DFT results

## SiO* → O* + Si* on Si-precovered Mo(110) (16.9 Si atoms/nm²), periodic surface cell of 1.12 square nanometres
r2SCAN+rVV10//rev-vdW-DF2 results
remark: the same calculation in rev-vdW-DF2 missed its lab check on clean surfaces' barriers; the surface itself rearranges; the layer rearranges into a higher form than its reference, and a lower one may exist; the barrier may be too high, as the path starts above the reactants' lowest state
ETS − E(separately adsorbed products): 0.83 eV

## H₂* dissociation to 2 H* on Cp/Ru(0001) at 2.5 Cp/nm², periodic surface cell of 1.59 square nanometres
rev-vdW-DF2 results
remark: this method missed its lab check on clean surfaces' barriers; the top lies below the separated reactants or products
ETS − E(separately adsorbed products): 1.02 eV
saddle-point energy with respect to the gaseous reactant: -0.45 eV